{"compound": "HfTiNbTe6", "space_group": "Cm, #8", "method": "HSE06+D3(BJ)", "volume per atom [A^3/atom]": 26.1}
{"compound": "Ca2Ni3P4", "space_group": "P-4m2, #115", "system": "neutral antisite nickel on the phosphorus sublattice (5-fold site), relative to the pure elements, supercell of 36 atoms", "method": "LDA", "remark": "doubtful: it includes the strain energy of another functional's geometry", "formation enthalpy [eV]": 2.21}